First-principles data

Au_5 on Si(111) terminated with 1 ML CH3, counted as one CH3 per top Si atom was studied in r²SCAN+rVV10 (remark: this method missed its lab check; reactions weren't searched for, so a lower one may exist), where its ΔE (surface-bond-breaking vs lowest-energy intact configuration) equals -2.28 eV.